PbSeBr₆ in R-3
functional: r²SCAN shifted to the HSE06 gap + spin-orbit coupling
theoretical absorption onset relative to the band gap: 0.12 eV
direct absorption onset at α = 10 μm⁻¹: 2.18 eV
linear absorption coefficient (direct transitions, 589 nm): 6.7 per μm
ideal solar cell efficiency η (thickness L = 0.5 μm, direct absorption): 26.6 %

Sr₃Po₂Se in P-3m1
functional: r²SCAN+rVV10 shifted to the HSE06 gap
theoretical absorption onset relative to the band gap: 0.47 eV
direct absorption onset at α = 10 μm⁻¹: 2.98 eV
linear absorption coefficient (direct transitions, 589 nm): 0.00 per μm
ideal solar cell efficiency η (thickness L = 0.5 μm, direct absorption): 8.8 %